Calculations on Zn2PCl in P3m1 with PET-OMat-S (machine-learned potential) yield a formation energy of -0.5 eV per atom.

With PBE+D3(BJ), we obtain for BiVSe4 in Cmcm a volume of 28 Å³ per atom.

Calculations on Nb2S5 in #55 with r2SCAN yield a calculated band gap of 0.6 eV.

Calculations on a two-dimensional structure of ZrSnS4 (biaxially strained in plane by -0.5%) with HSE06@PBE yield an ionization energy of 7.2 eV.

Calculations on MgCdZnO3 in #164 (ordering with P-3m1 symmetry, 33% of pairs unlike) with PBEsol yield an electron effective mass of 0.20 electron masses.

With PBEsol, we obtain for Nb2Se5 in #55 (at 2 GPa) a volume of 26 Å³ per atom.

Calculations on PbMgFeH6 in #216 with revPBE yield a volume of 10 Å³ per atom.

With r²SCAN+rVV10, we obtain for PbZnS2 in #166 (remark: doubtful: the gap is so narrow that the bands may be inverted) an electron effective mass of 0.22 electron masses.

With r2SCAN, we obtain for MgZn4S5 in R3m (+3% biaxial strain in the (0001) plane) a lowest optical phonon at the zone centre (negative if imaginary) of 46.71 cm⁻¹, a mean electronic relative permittivity of 5.069 and a long-wavelength refractive index (mean over directions) of 2.252.

With MACE-MPA-0 (machine-learned potential), we obtain for Ni5AuSn2 in Amm2 (at 5 GPa) a volume of 14 Å³ per atom.

Calculations on Cu3Ni in #221 with PBE yield a bulk modulus of 154 GPa.

With GW (G0W0 from LDA), we obtain for CsRbClI in #99 (under biaxial strain of -3.6% in the (001) plane) a calculated smallest direct gap of 6.260 eV.

With PBEsol, we obtain for GaAlO3 in #4 (+1.5% strain applied along the [100] axis) (remark: doubtful) a hole mass (harmonic mean over directions) of 4.029 m_e.

With optB88-vdW, we obtain for ZrTi4Nb3N8 in #160 a density of states within about 0.4 eV of the Fermi level of 0.426 states/eV per atom.

Calculations on TiTaC2 in #123 with PBEsol yield an elastic constant C13 of 126.8 GPa, an elastic constant C33 of 670.2 GPa, an elastic constant C44 of 190.5 GPa, a Poisson's ratio (Hill average) of 0.211, a longitudinal speed of sound in a polycrystal of 7.759 km/s and a transverse speed of sound in a polycrystal of 4.693 km/s.

With PBE+D3(BJ), we obtain for TaMo3S6Se2 in #44 (+2% [100] uniaxial strain, lateral dimensions fixed) an energy relative to the unstrained cell of 4.547 meV/atom and a uniaxial stress, positive in tension of 3.914 GPa.

Calculations on vacancy-ordered double perovskite Cs2PtCl6 (under biaxial strain of -0.75% in the (001) plane) with PBEsol yield an electron effective mass of 0.81 electron masses.

With PET-OMat-S (machine-learned potential), we obtain for PtNiGe in #6 (under biaxial strain of -0.8% in the (010) plane) a volume of 14 Å³ per atom.

With PBE, we obtain for Fe3Ni3Si2 in Pmmm (+2% biaxial strain in the (100) plane) a density of states within about 0.2 eV of the Fermi level of 0.649 states/eV per atom, a spin polarisation near the Fermi level of -47.19 %, a largest spin moment on one atom of 2.247 μB, an energy relative to the unstrained cell of 3.836 meV/atom and a mean in-plane stress, positive in tension of 2.385 GPa.

With PET-OMat-S (machine-learned potential), we obtain for RuIn3 in P42/mnm a volume of 23 Å³ per atom.

Calculations on SnBiSbSe4 in #160 (-2% strain applied along the [0001] axis) with r2SCAN yield a calculated band gap of 0.0 eV.

Calculations on LaYAl2O6 in #155 (+3.6% strain applied along the [11-20] axis) with r2SCAN yield a volume of 11 Å³ per atom.

With AM05, we obtain for Lu2Si3N4O3 in #113 (constrained to the La2Si3N4O3 lattice) a calculated smallest direct gap of 3.196 eV.

With LDA, we obtain for KLiTa2O6 in Pmm2 a volume of 12 Å³ per atom.